DFT results

At the LAK ΔSCF on r²SCAN geometries level, an O atom (neighbours Ga at 1.74 Å (which has 3 O), Zn at 1.95 Å (4 O), Zn at 2.00 Å (4 O); 3.03 Å from the defect) at an O vacancy (charge +2; the missing O was bonded to 1 In, 1 Ga and 1 Zn; nearest metals Zn at 2.2 Å, Ga at 2.5 Å, In at 2.7 Å, Ga at 3.2 Å and In at 3.4 Å) in InGaZnO₄ quenched into the amorphous state at 3 K ps⁻¹ (remark: not checked against measurements; a learned potential made the glass; without the cell's charged background, about 0.2 eV higher per unit of positive charge) shows a ΔE_B(O 1s) with respect to the pristine-film O average of 0.47 eV.